DFT results

| Formula | Symmetry | Case | Theory | Remark | Result |
|---|---|---|---|---|---|
| A15 Cr3Rh | - | Cu_Rh center, 1 in 8 | r2SCAN | - | cell parameter a 4.582 Å; ⟨d⟩ from the doped site to its 12 NNs 2.502 Å; per-atom volume change ΔV/V0 -0.772 % |
| YAgSi | Pnma | - | HSEsol | - | density of electronic states g(E) within roughly 0.4 eV on either side of the Fermi level 0.143 states/eV per atom |
| HfTi2VO8 | Cm | S substituting for O (site 2 of 8), 1 in 32 | PBEsol | - | total spin moment ms of the cell 4 μ_B; largest on-site spin moment 0.753 μ_B |
| Ti2Pd3 | C2/m | Cd_Ti center, 1 in 12 | r²SCAN+D3(BJ)-ATM | doubtful: it includes the strain energy of another functional's geometry | substitution energy E_sub 0.44 eV |